Computed values

Compound & Space group & Case & experiment & Theory & Result \\
\hline
LiZrFe4Co6 & #123 & - & - & DFT (PBE) & ΔHf -0.1 eV/atom \\
RbPt4P & #123 & - & - & DFT (r2SCAN) & ΔHf -0.2 eV/atom \\
K2PdS2 & Immm & - & - & hybrid DFT (HSE06) & calculated energy gap 2.2 eV \\
Tl2AgAsS4 & #121 & gap: HSE06, wavelength: 589, thickness: 500 & - & r²SCAN+rVV10 & calculated Kane parameter Ep for the transition across the lowest direct bandgap 0.00 eV \\
RbCrO3F & Cc & - & - & DFT (r2SCAN) & ΔHf -2.2 eV/atom \\
Pb(OH)2 & #33 & gap: HSE06, wavelength: 589, thickness: 500 & - & r²SCAN+rVV10 & calculated Kane parameter Ep for the transition across the lowest direct bandgap 1.93 eV \\
FeTe & #119 & u: 7.0, double counting: following, kelvin: 600 & - & PBEsol+DMFT at 600 K with U = 7 eV & DMFT magnetic-ion character of the band-edge states (lesser of the two edge values, 0 if there is no gap or a broad band defines it) 79 % \\
Y3Co4 & Cmcm & - & - & DFT (PBE) & net magnetization 0.0 μ_B/atom \\
Ca2Y2S5 & #38 & - & - & r²SCAN+rVV10 & volume 24 Å3/atom \\
BaHfF6 & #148 & - & - & PBE0 & net magnetization 0.0 μ_B/atom \\
RbBa2Nb3O10 & #38 & - & - & hybrid DFT (HSE06) & calculated smallest valence-to-conduction band separation at the same k-point 3.23 eV \\
wurtzite MnO & - & - & MnO (Fm-3m): ordered moment = 5 μB (for Mn, neutron diffraction) & r²SCAN+U & site magnetic moment (max.) 4.01 Bohr magnetons; spontaneous magnetization 0.00 T; min(E_non-FM) − EFM -139 meV per magnetic atom \\
GdBeSi & #187 & - & - & DFT (r2SCAN) & volume 18 Å3/atom \\
C14 MoBe2 & - & - & - & DFT (r2SCAN) & net magnetization 0.0 μ_B/atom \\
cubic K3ScF6 & #225 & - & - & r²SCAN+rVV10 & ΔHf -3.5 eV/atom \\
Li2MgSiO4 & #10 & - & - & DFT (r2SCAN) & ρ_calc 3.33 g cm⁻³; signed distance to the hull of all other phases (positive above) 161 meV/atom; atomisation energy per atom 5.26 eV/atom \\
ThCoGa4 & Cmcm & - & - & DFT (r2SCAN) & shear modulus G 56.5 GPa; Young modulus 145 GPa \\
Fr3AlCl6 & #12 & - & - & r²SCAN+rVV10 & net magnetization 0.0 μ_B/atom \\
PH3S & #160 & - & - & r²SCAN+D4 & net magnetization 0.0 μ_B/atom \\
CaY2Te4 & #12 & - & - & r²SCAN+rVV10 & calculated energy gap 1.2 eV \\
CsPdPb & F-43m & - & - & the learned potential PET-MAD, at its own relaxed structure and not DFT's & equilibrium volume predicted by a machine-learned interatomic potential 33.30 Å3/atom; formation energy ΔEf with structures relaxed and evaluated by a machine-learned interatomic potential -0.138 eV/atom; machine-learned force field energy above the hull of competing phases at MLFF-optimised geometries 208 meV/atom \\
Ta2Cr3Fe & #194 & - & - & DFT (PBEsol) & volume 13 Å3/atom \\
Zr5IrSb3 & #193 & - & - & DFT (r2SCAN) & Fermi-level density of states normalized to its average on the fuller side 1.17; fuller-side mean DOS ⟨N(E)⟩ 0.70 per eV per atom \\
TaNb2WSe2 & #99 & - & - & the learned potential PET-MAD, at its own relaxed structure and not DFT's & MLIP equilibrium volume V0 19.05 Å3/atom; formation energy ΔEf predicted by a machine-learned interatomic potential (MLIP) for its own relaxed structure -0.545 eV/atom; energy above hull after MLIP-only relaxation 93 meV/atom \\
Cs2TlMoF6 & Fm-3m & - & - & DFT (r2SCAN) & incompressibility 39 GPa \\
LuAgPb & P-62m & - & - & DFT (r2SCAN) & incompressibility 77 GPa \\
YbCuBi & #194 & - & - & DFT (r2SCAN) & volume 24 Å3/atom \\
Cs2CrH5 & #123 & - & - & DFT (r2SCAN) & ΔHf -0.2 eV/atom \\
TiMnSn4 & #180 & - & - & DFT (r2SCAN) & net magnetization 0.5 μ_B/atom \\
FeF3 & Pm-3m & - & FeF3 (R-3c): formation enthalpy = -1042.3 kJ/mol (298 K) & hybrid DFT (HSE06) & ΔHf -2.7 eV/atom \\
quadruple perovskite YMn3Al4O12 & - & - & - & DFT (r2SCAN) & net magnetization 0.0 μ_B/atom \\
Ag2CuPtO4 & P2/m & - & - & DFT (r2SCAN) & net magnetization 0.0 μ_B/atom \\